First-principles data

(-111)-oriented β-ZrF4 surface, reaction Zr* + 4 F* + 3 HNMe2(g) → Zr vacancy + ZrF(NMe2)3(g) + 3 HF(g) at a top Zr atom (originally bonded to 6 F), simulation cell with a 1.80 nm² cross-section parallel to the surface
functional: rev-vdW-DF2//r²SCAN+rVV10
remark: r2SCAN+rVV10 missed its lab check on which materials etch
overall ΔE per removed atom: 5.43 eV

CaF2(111) facet, reaction Ca* + 2 F* + CH3OH(g) → Ca vacancy + CaF(OCH3)(g) + HF(g) at a top Ca atom (originally bonded to 7 F), simulation cell with a 1.52 nm² cross-section parallel to the surface
functional: rev-vdW-DF2//r²SCAN+rVV10
remark: r2SCAN+rVV10 missed its lab check on which materials etch
overall ΔE per removed atom: 6.57 eV

(10-14) CoCl2 with one additional CoCl2 unit, reaction Co* + 2 Cl* + Hhfac(g) → CoCl(hfac)(g) + HCl(g) at the added Co atom (originally bonded to 4 Cl), simulation cell with a 1.49 nm² cross-section parallel to the surface
functional: RPBE//r²SCAN+rVV10
remark: r2SCAN+rVV10 missed its lab check on which materials etch; its electronic state is in doubt
overall ΔE per removed atom: 0.21 eV

bulk solid CuCl2 (space group C2/m), etch reaction CuCl2(s) + 2 PF3(g) → CuCl2(PF3)2(g)
functional: rev-vdW-DF2//r²SCAN+rVV10
remark: only r2SCAN+rVV10 has a lab check's verdict
overall ΔE per removed atom: 0.70 eV

SnF4(001), reaction Sn* + 4 F* + H2O(g) → Sn vacancy + SnF3(OH)(g) + HF(g) at a top Sn atom (originally bonded to 6 F), 1.65 nm² cell
functional: RPBE//r²SCAN+rVV10
remark: r2SCAN+rVV10 missed its lab check on which materials etch
overall ΔE per removed atom: 1.69 eV

(01-12) GaF3 with one additional GaF3 unit, reaction Ga* + 3 F* + 2 HNMe2(g) → GaF(NMe2)2(g) + 2 HF(g) at the added Ga atom (originally bonded to 6 F), simulation cell with a 2.01 nm² cross-section parallel to the surface
functional: HSE06-D3(BJ)//r²SCAN+rVV10
remark: r2SCAN+rVV10 missed its lab check on which materials etch
overall ΔE per removed atom: 3.16 eV

m-ZrO2(-111) fluorinated to 18.0 F per nm², reaction Zr* + 4 F* + 2 CH4(g) → Zr vacancy + ZrF2(CH3)2(g) + 2 HF(g) at a top Zr atom (originally bonded to 6 F; already out on the surface, 6.4 Å from its lattice site), 1.33 nm² cell of a rebuilt version of the surface
functional: rev-vdW-DF2//r²SCAN+rVV10
remark: r2SCAN+rVV10 missed its lab check on which materials etch; the surface has many rebuilt forms, and lower ones may exist; the surface is metastable, as it has a lower form
overall ΔE per removed atom: 6.78 eV

CuCl(110) facet, reaction Cu* + Cl* + pyridine(g) → Cu vacancy + CuCl(py)(g) (py = pyridine) at a top Cu atom (originally bonded to 3 Cl), simulation cell with a 1.60 nm² cross-section parallel to the surface
functional: rev-vdW-DF2//r²SCAN+rVV10
remark: not checked against measurements; the whole slab distorted, so it may not be the real surface
overall ΔE per removed atom: 0.47 eV

CoF2(110) facet, reaction Co* + 2 F* + 2 CH4(g) → Co vacancy + Co(CH3)2(g) + 2 HF(g) at a top Co atom (originally bonded to 5 F), simulation cell with a 1.25 nm² cross-section parallel to the surface
functional: RPBE//r²SCAN+rVV10
remark: r2SCAN+rVV10 missed its lab check on which materials etch; its electronic state is in doubt
overall ΔE per removed atom: 4.80 eV

bulk LaCl3 (space group P63/m), etch reaction LaCl3(s) + 3 CH3SH(g) → La(SCH3)3(g) + 3 HCl(g)
functional: ωB97M-V//r²SCAN+rVV10
remark: only r2SCAN+rVV10 has a lab check's verdict
overall ΔE per removed atom: 6.45 eV

unfunctionalized hexagonal La2O3(0001), reaction La* + 3 Htfac(g) → La vacancy holding 3 H + La(tfac)3(g) (tfac = trifluoroacetylacetonate) at a top La atom (originally bonded to 6 O), simulation cell with a 1.20 nm² cross-section parallel to the surface
functional: HSE06-D3(BJ)//r²SCAN+rVV10
remark: r2SCAN+rVV10 missed its lab check on which materials etch
overall ΔE per removed atom: -1.96 eV

FeF3(01-12) at its fivefold site, reaction Fe* + 3 F* + CH4(g) → Fe vacancy + FeF2(CH3)(g) + HF(g) at a top Fe atom (originally bonded to 5 F), 1.33 nm² cell
functional: r²SCAN+rVV10
remark: this method missed its lab check on which materials etch
overall ΔE per removed atom: 6.00 eV

W(110) with an adatom, reaction W* + CO(g) → W(CO)(g) at the added W atom (originally bonded to 4 W), 1.77 nm² cell
functional: rev-vdW-DF2//r²SCAN+rVV10
remark: not checked against measurements
overall ΔE per removed atom: 6.11 eV

(110) ZnF2 with one additional ZnF2 unit, reaction Zn* + 2 F* + SiBr4(g) → ZnFBr(g) + SiFBr3(g) at the added Zn atom (originally bonded to 5 F), simulation cell with a 1.65 nm² cross-section parallel to the surface
functional: HSE06-D3(BJ)//r²SCAN+rVV10
remark: r2SCAN+rVV10 missed its lab check on which materials etch
overall ΔE per removed atom: 0.83 eV

amorphous HfOF2 (a-HfOF2), reaction Hf* + 4 F* + 3 HI(g) → Hf vacancy + HfFI3(g) + 3 HF(g) at a top Hf atom (originally bonded to 6 F), simulation cell with a 1.39 nm² cross-section parallel to the surface
functional: RPBE//r²SCAN+rVV10
remark: r2SCAN+rVV10 missed its lab check on which materials etch; one site of one small amorphous model
overall ΔE per removed atom: 1.86 eV

CrF3(01-12) at its fivefold site, reaction Cr* + 3 F* + 2 CH4(g) → Cr vacancy + CrF(CH3)2(g) + 2 HF(g) at a top Cr atom (originally bonded to 5 F), 1.27 nm² cell
functional: r²SCAN+rVV10
remark: this method missed its lab check on which materials etch; includes a rearrangement of the surface
overall ΔE per removed atom: 9.40 eV

α-AlF3 (01-12) surface with one additional AlF3 unit on it, reaction Al* + 3 F* + 2 THF(g) → AlF3(THF)2(g) at the added Al atom (originally bonded to 5 F), simulation cell with a 1.92 nm² cross-section parallel to the surface
functional: RPBE//r²SCAN+rVV10
remark: not checked against measurements
overall ΔE per removed atom: 0.41 eV

YF3(010) facet, reaction Y* + 3 F* + 3 HBr(g) → Y vacancy + YBr3(g) + 3 HF(g) at a top Y atom (originally bonded to 8 F), simulation cell with a 1.66 nm² cross-section parallel to the surface
functional: RPBE//r²SCAN+rVV10
remark: r2SCAN+rVV10 missed its lab check on which materials etch
overall ΔE per removed atom: 3.68 eV

fluorinated alpha-Al2O3(0001), 10.2 F/nm², reaction Al* + 3 F* + 3 H2O(g) → Al vacancy + Al(OH)3(g) + 3 HF(g) at a top Al atom (originally bonded to 3 F and 3 O), 1.37 nm² cell of a rebuilt version of the surface
functional: ωB97M-V//r²SCAN+rVV10
remark: r2SCAN+rVV10 missed its lab check on which materials etch; the surface has many rebuilt forms, and lower ones may exist
overall ΔE per removed atom: 6.05 eV

bulk solid LiF (space group Fm-3m), etch reaction LiF(s) + 2 NMe3(g) → LiF(NMe3)2(g)
functional: HSE06-D3(BJ)//r²SCAN+rVV10
remark: only r2SCAN+rVV10 has a lab check's verdict
overall ΔE per removed atom: 1.44 eV

adatom on Ni(111), reaction Ni* + 2 HCl(g) + 2 PMe3(g) → NiCl2(PMe3)2(g) + H2(g) at the added Ni atom (originally bonded to 3 Ni), simulation cell with a 1.30 nm² cross-section parallel to the surface
functional: r²SCAN+rVV10
remark: not checked against measurements; another spin state is close in energy
overall ΔE per removed atom: -3.60 eV

AgCl(100) facet, reaction Ag* + Cl* + CH3OH(g) → Ag vacancy + Ag(OCH3)(g) + HCl(g) at a top Ag atom (originally bonded to 4 Cl), simulation cell with a 1.81 nm² cross-section parallel to the surface
functional: r²SCAN+rVV10
remark: this method missed its lab check on which materials etch; the whole slab distorted, so it may not be the real surface
overall ΔE per removed atom: 4.59 eV

bulk ZrF4 (space group C2/c), etch reaction ZrF4(s) + Hacnac(g) → ZrF3(acnac)(g) + HF(g) (acnac = 4-iminopent-2-en-2-olate)
functional: rev-vdW-DF2//r²SCAN+rVV10
remark: only r2SCAN+rVV10 has a lab check's verdict
overall ΔE per removed atom: 1.83 eV

bulk solid FeCl2 (space group C2/m), etch reaction FeCl2(s) + 2 pyridine(g) → FeCl2(py)2(g) (py = pyridine)
functional: HSE06-D3(BJ)//r²SCAN+rVV10
remark: only r2SCAN+rVV10 has a lab check's verdict
overall ΔE per removed atom: -0.16 eV